First-principles data

Fluorine replacing oxygen paired with magnesium replacing zirconium (FO–MgZr) in monoclinic ZrO2 [P2_1/c] (charge 0, spin 1/2, on the O site with 3 Zr at a mean 2.09 Å, about C1 symmetry, nucleus: O with 2 Zr at 2.01 to 2.02 Å and 1 Mg at 2.15 Å, 2.73 Å from the atom with the most spin) was studied in DFT-HSE06 (remark: this charge is never the stable one), where its p-projected spin magnetization within the atom's PAW sphere equals 0.027 electrons.

A C atom (bonded to H and 2 C; one of 5 alike) of intact adsorbed PhSH on amorphous HfO2 with 6.7 OH per nm² (coverage 0.84 per nm²) was studied in HSE06 ΔSCF on r²SCAN+rVV10 geometries (remark: not checked against measurements; one small patch, and a learned potential made the glass), where its core-level C 1s binding-energy shift (relative to C bonded to H and 2 C in gaseous PhSH, a mean over 5 such atoms) equals -0.63 eV.

The ligand transfer F* + TiCl4 → Cl* + TiFCl3, which hands Cl to a top Zr atom (originally bonded to 6 F) on glassy ZrF4 (1.39 nm² cell) was studied in transition-state theory on ωB97M-V//r²SCAN+rVV10 (remark: r2SCAN+rVV10 missed its lab check on barriers; a higher saddle may lie on the way; one site of one small amorphous model; the products lie above the transition state), where its log10 of the pseudo-first-order rate constant in s⁻¹ per free site, from the gas at 1 Torr and 350 °C equals 4.1.

Within DFT-r2SCAN, the bound vacancy–boron pair in Au [Fm-3m] (B next to 5 Au) is found to have a smallest ħω of the three localized B modes in a rigid host lattice of 45 meV, a B LVM energy (middle of 3 modes, fixed host) of 67 meV and a highest vibrational mode energy ħω of B (host atoms fixed) of 67 meV.

the gas-phase dissociation SeMe(NHtBu)⁺ → SeMe⁺ + NHtBu was studied in ωB97M-V//ωB97X-D3(BJ) (remark: not checked against measurements; the ion is at best metastable), where its ΔE_diss(0 K) equals 3.79 eV.

Ru on Ga's site in zinc-blende GaP [F-43m] (charge +1, no free-carrier scattering) was studied in HSE06 (partly with r²SCAN force constants) + T-matrix and Boltzmann transport (remark: the same calculation in r2SCAN missed its lab check on dopants that give free carriers; the defect's scattering is probably a little low; from a small supercell, whose images affect the defect strongly), where its defect concentration at which κ_latt(300 K) is 10% below its defect-free value equals 2.8e+19 per cm³ and its defect concentration at which κ_latt(300 K) is 50% below its defect-free value equals 3.9e+20 per cm³.

The reaction N-SiH2Cl* + NH3 + NH3 → N-SiH2(NH2)* + NH3·HCl (co-reactant's ligand exchange; following N-H* + SiH2Cl2 → N-SiH2Cl* + HCl; the grafted Si is bonded to one NH of the surface) on (0001) surface of β-Si3N4 covered by 6.0 NH2 and 6.0 NH per nm² (1.50 nm² cell) was studied in RPBE//r²SCAN+rVV10 (remark: not checked against measurements), where its energy of co-adsorbing both molecules ahead of reaction (negative when bound) equals 0.10 eV and its reaction energy from separated reactants to adsorbed products, before desorption equals 0.25 eV.

c-[C(CH3)(O)CHCCHCH]* + O* → c-[C(CH3)(O)CHCCCH]* + OH* on Rh(100) was studied in optB88-vdW//rev-vdW-DF2 (remark: not checked against measurements), where its ΔE of reaction with adsorbates at infinite separation equals 0.09 eV.

Within RPBE//rev-vdW-DF2, the surface reaction CHOH_ads → CH_ads + OH_ads at the Al/Ru-terminated (110) surface of RuAl (remark: not checked against measurements) is found to have a ΔE of reaction with adsorbates at infinite separation of -1.01 eV.

Carbon replacing lanthanum (CLa) in hexagonal La2O3 [P-3m1] (net spin 2 μB at charge -3 and 1 μB at charge -4) was studied in DD-r²SCAN (remark: the same atoms are lower as another defect; such barriers missed their lab check, and real ones can be far lower), where its Marcus-theory energy barrier to electron capture, initial charge -3 equals 0.00 eV.

a single B atom on free-standing monolayer 1H-MoS2 with O substituting one S in the top layer was studied in r²SCAN+rVV10 (remark: r2SCAN+rVV10 missed the one such barrier measured; bonds of the sheet break open; a trap on the path costs more to leave; only between two bound sites, not for getting free), where its Eb (from above, from the landing site) equals 1.37 eV and its barrier for passage through the layer for an atom arriving from below, measured from where it lands equals 1.49 eV.

Within LAK on r²SCAN geometries, an O atom (bonded to 4 Zn; 3.29 Å from the defect) at an O vacancy (charge +2; the missing O was bonded to 2 In and 2 Zn; nearest metals Zn at 1.8 Å, In at 2.6 Å, Zn at 2.6 Å, In at 2.7 Å and In at 3.4 Å) in a-In–Ga–Zn–O with cation ratio In:Ga:Zn = 2:1:3 (remark: such values missed their lab check; a learned potential made the glass; includes a lasting rearrangement of the glass) is found to have an electric quadrupole coupling constant C_Q of the O-17 nucleus of 2.72 MHz.